crystal & case & method & smallest O-Mo spacing around the O solute [Å] & Bader partial charge of the O impurity atom [e] & atomic volume of the O solute (Voronoi) [Å³] \\
\hline
O at the [1-10] Σ19 (116) symmetric tilt grain boundary in bcc Mo & most stable site, one solute atom per 0.61 nm² & r²SCAN & 2.00 & -1.22 & 13.0 \\